First-principles data

* Cu3CsS2 [P-3m1, no. 164]: r2SCAN meta-GGA mean atomic volume 27.3 Å³ per atom
* AlVMo2O6 [R32]: r2SCAN meta-GGA E_form -2.39 eV atom⁻¹
* AuCaLi [Pnma, no. 62]: r2SCAN meta-GGA mean atomic volume 22.2 Å³ per atom
* VO2 [Pbca]: r2SCAN+U calculated smallest valence-to-conduction band separation at the same k-point 0.36 eV